DFT results

r2SCAN predicts that TlBiI4 (Cmmm) (remark: doubtful: it includes the strain energy of another functional's geometry) has a formation energy of -0.70 eV/atom. r2SCAN predicts that In3Ga2AlAs6 (Cm) has a formation energy of -0.43 eV/atom. r2SCAN gives Al2B3N3P2 (Cm) a formation energy of -0.65 eV/atom. PBE gives TiIr2NiSi4 (Pm) a formation energy of -0.41 eV/atom. PBE gives Ta2W3MoC6 (Cm) (remark: doubtful: it includes the strain energy of another functional's geometry) a formation energy of -0.21 eV/atom. MACE-MPA-0 (machine-learned potential) predicts that Pb2HfTiO6 (P4mm) has a formation energy of -2.58 eV/atom. PBE gives Nb4BPSe2 (P-3m1) a formation energy of -0.68 eV/atom. r2SCAN gives Al8P7N (R3m) (remark: doubtful: it includes the strain energy of another functional's geometry) a formation energy of -0.71 eV/atom.